Computed values

| Compound | Case | Theory | Remark | Binding energy of the Pt 4f7/2 photoemission line (zero at the Fermi level, calibrated using one measured line) [eV] | Platinum 4f7/2 core-electron binding energy shift (ΔCEBE) from the same level in the substrate [eV] | Initial-state Pt 4f7/2 chemical shift referenced to the substrate signal [eV] | Final-state contribution to the Pt 4f7/2 core-level shift relative to the substrate peak [eV] |
|---|---|---|---|---|---|---|---|
| uncovered (111) face of platinum | surface Pt atom (bonded to 9 Pt, and to C and W of the adsorbate; 0.1 Å above the adsorbate-free surface's top heavy atom) beside the adsorbed product of the step W(CO)6 → W(CO)5* + CO*, surface coverage 0.94 nm⁻² | r2SCAN ΔSCF on r2SCAN+rVV10 geometries | its lab check passed, but had no case like this; the program warned about the relaxation's electronic state; the product may have lower forms | 71.57 | 0.51 | 0.20 | 0.31 |